- CaZn2Sb2 (P-3m1), silicon replacing antimony, 1 in 12: MACE-MPA-0 (machine-learned potential) ΔE_sub 0.9 eV